First-principles data

PET-OMat-S (machine-learned potential) run on CdHgSeTe [P4/mmm, no. 123] finished: elastic stiffness coefficient c44 = 17.86 GPa, νH = 0.318, longitudinal acoustic velocity (polycrystalline average) = 3.147 km s⁻¹, speed of sound (shear waves, polycrystal) = 1.625 km s⁻¹, Debye temperature from elastic constants = 181.4 K
PBEsol run on MoReO6 [P4/mmm, no. 123], uniaxial strain ∥ [100]: +2%, transverse dimensions constant finished: mean nearest-neighbour distance = 1.879 Å, shortest Mo–neighbor distance in the first coordination shell = 1.882 Å, longest Mo bond length in the first coordination shell = 1.923 Å